Computed values

Compound; Symmetry; Case; Functional; Theoretical electronic band gap [eV]
orthorhombic InCaI3; #63; -; evGW0@PBEsol; 4.38
In3Al2As5; R3m; at 1 GPa; r²SCANh; 1.26